Computed values

SOGGA gives Co1 Cs1 S2 (No. 71) (-2.25% (100) biaxial strain) a magnetic moment per atom of 0.22 Bohr magnetons per atom.
r2SCAN predicts that Al1 Na2 Ni1 O4 (No. 10) (remark: not the ground state) has a highest spin magnetic moment among all atomic sites of 0.911 μB.
r2SCAN predicts that Al2 Au2 Ba1 (No. 129) (at 1 GPa) has a cell volume per atom of 22.4 A^3/atom.
PBEsol predicts that Mn3 Se4 (No. 227) has a magnetic moment per atom of 0.43 Bohr magnetons per atom.